DFT results

Within r2SCAN+rVV10, a surface Ti atom (bonded to 5 N, and to N of the adsorbate; 0.2 Å above the adsorbate-free surface's top heavy atom) beside the adsorbed product of the step SiMe3(NMe2) → SiMe3* + NMe2* on clean TiN(100) surface (0.86 nm⁻² coverage) (remark: the product may have lower forms) is found to have a min. Ti-N bond distance of 2.11 angstrom, a d_max(Ti–N) of 2.28 angstrom and a substrate–adsorbate bond distance d(Ti–N) of 1.97 angstrom.